The reaction HfI4* → Hf vacancy + HfI4(g) at a top Hf atom (originally bonded to 6 F) on amorphous HfF4 (surface area of 1.39 nm² per cell) was studied in HSE06-D3(BJ)//r²SCAN+rVV10 (remark: not checked against measurements; a state may be metastable; one site of one small amorphous model), where its desorption energy of the etch product equals 1.95 eV.

Within transition-state theory on r²SCAN+rVV10, a single Ir adatom at a B step (with a triangular microfacet), with Al in every second site of its edge, of Ir(111) (remark: this method missed its lab check on barriers; the adatom is metastable, as it's lower once it enters or rearranges the surface; the program warned about an electronic state; the added element's arrangement is assumed) is found to have a rate per path of descending the step by a hop (25 °C) of 0.039 s⁻¹, a rate per path of descending the step by a hop (100 °C) of 23 s⁻¹, a rate per path of descending the step by a hop (250 °C) of 32000 s⁻¹ and a rate per path of descending the step by a hop (400 °C) of 1.8e+06 s⁻¹.